At the MACE-MPA-0 (machine-learned potential) level, Pt3Ni4Ge3Si in P3m1, #156 (remark: without LO-TO splitting) shows a highest-frequency Γ mode without LO–TO splitting of 329 1/cm. At the PBE+D3 level, InGaSe3 in R3c, #161 (remark: doubtful) shows a density of states within about 0.2 eV of the Fermi energy of 0.039 states/eV per atom. At the DFT-r2SCAN level, Al3Cu in Pm-3m, #221 (remark: doubtful) shows a density of states within about 0.2 eV of the Fermi energy of 0.343 states/eV per atom and a Fermi velocity averaged over the Fermi surface of 12.55 10⁵ m/s. Measurements on Sb2Te3 (R-3m) find a band gap of 0.3 eV (300 K). According to DFT (LDA), Sb2Te3 in Immm, #71 has a computed electronic band gap of 0.0 eV. At the HSE06@PBE level, a freestanding sheet of Ga4Te2SeS (-2.4% equibiaxial in-plane strain) shows a computed electronic band gap of 2.2 eV. According to DFT-PBEsol, AuI in P63mc, #186 (remark: doubtful) has a nearest-neighbor distance averaged over all atoms of 2.749 angstrom and a lattice parameter c of 7.308 angstrom. According to DFT-PBE, Ba2BiTaO6 in Pmm2 (+3% biaxial strain in the (100) plane) has an E_strained − E_unstrained of 9.350 meV per atom and a half-trace of the in-plane stress tensor (compression negative) of 2.756 GPa. According to GLLB-SC, ordered MoS1.5Se0.5 in P-3m1, #164 ((0001) plane strained biaxially by +1%) has a hole effective mass (harmonic mean over directions) of 0.806 m0. According to DFT-r2SCAN, InGa2AlO6 in R3, #146 (+1% strain applied along the [1-100] axis) has a V/N of 10 Å³ per atom. According to MACE-MPA-0 (machine-learned potential), HgZn2O3 in C2, #5 (remark: without LO-TO splitting) has a highest-frequency Γ mode without LO–TO splitting of 472 1/cm. In the lab, SnO2 (rutile, P42/mnm) shows a band gap of 3.7 eV. At the HSE06@PBE level, SnO2 in P63/mmc, #194 shows a computed electronic band gap of 3.5 eV. At the rev-vdW-DF2 level, BaAl2ZrO6 in R32, #155 shows an effective mass of electrons of 0.88 m0.